{"compound": "La2Cd7Bi7", "space_group": "No. 8", "method": "DFT (r2SCAN)", "volume [Å³/atom]": 33.5}
{"compound": "AlV2O4", "space_group": "No. 141", "method": "r2SCAN+U", "largest atomic moment [μB]": 1.83, "size of the spin polarisation at Fermi level [%]": 0.0}
{"compound": "NaRuO3", "space_group": "No. 167", "method": "DFT (r2SCAN)", "largest atomic moment [μB]": 1.29, "magnetisation [T]": 0.00, "lead of parallel spins over the best other order [meV per magnetic atom]": -171.1}
{"compound": "Y2V2O3Se2", "space_group": "No. 139", "method": "DFT (r2SCAN)", "net magnetic moment [μB/atom]": 0.00}
{"compound": "Mo2FeSi2", "space_group": "No. 127", "method": "DFT (r2SCAN)", "volume [Å³/atom]": 13.6}
{"compound": "KYF4", "space_group": "No. 123", "method": "hybrid DFT (HSE06)", "calculated band gap [eV]": 8.80}
{"compound": "CsTi2Po2O", "space_group": "No. 123", "method": "DFT (r2SCAN)", "density [g/cm³]": 6.75, "energy above competing phases [meV/atom]": 26, "cohesive energy [eV/atom]": 4.36, "states at Fermi level [per eV per atom]": 0.13}
{"compound": "Cs2Mg3Sn3O10", "space_group": "No. 12", "method": "DFT (r2SCAN)", "formation energy [eV/atom]": -2.13}
{"compound": "CrThN3", "space_group": "No. 99", "system": "transition: Néel", "method": "r2SCAN fit to orders", "Curie-Weiss temperature by the fit to orders [K]": -208, "magnon bandwidth by the fit to orders [meV]": 177, "magnon speed by the fit to orders [km/s]": 55.9}
{"compound": "Cs3BiSb6", "space_group": "No. 161", "method": "r2SCAN+rVV10", "calculated band gap [eV]": 1.36}
{"compound": "RbFeS2", "space_group": "No. 15", "method": "r2SCAN+rVV10", "net magnetic moment [μB/atom]": 0.00}
{"compound": "ZrCr4As2", "space_group": "No. 136", "system": "double counting: fixed, kelvin: 600", "method": "PBEsol+DMFT at 600 K with a fixed double counting", "magnetic ions' share of the states at the poorer edge of the gap by DMFT, taken as 0 if there is no gap or a wide band sets it [%]": 0.0}